Calculated properties

Calculations on VCu3 (space group Pm-3m) (on the lattice of VIr3) with DFT (PBEsol) (remark: without LO-TO splitting) yield a highest optical phonon frequency at Γ of 209 1/cm.

With hybrid DFT (HSE06), we obtain for Zn₄PbSe₂Te₃ (space group R3m) (on the lattice of CdZn4Se2Te3) a calculated band-gap energy of 1.61 eV.

With CAM-B3LYP+SOC, we obtain for HfThF8 (space group I-4m2) a lowest optical-branch frequency at the BZ center (negative for an imaginary mode) of 64.25 1/cm.

With PBEsol+SOC, we obtain for Pt₂ScMgSr (space group F222) an electronic DOS in a window of about ±0.4 eV centered on the Fermi energy of 0.505 states/eV per atom.

Calculations on VRh (space group P4/mmm) with DFT (r2SCAN) yield a formation energy per atom of -0.40 eV per atom.

Calculations on Au₃Sr₂Ge (space group R-3m) with r2SCAN-L yield a formation energy per atom of -0.53 eV per atom.

With DFT (r2SCAN), we obtain for NiPtHfSi₂ (space group I-4m2) a mass per unit volume of 11.10 g/cm3, an average nearest-neighbor distance of 2.431 Å, a length of lattice vector a of 3.815 Å, a c lattice constant of 10.04 Å and an average nearest-neighbor distance at the 4-coordinate Pt site of 2.353 Å.

Calculations on Cd2ZnTe3 (space group P3m1) with hybrid DFT (HSE06) (remark: without LO-TO splitting) yield a highest optical phonon frequency at Γ of 178 1/cm.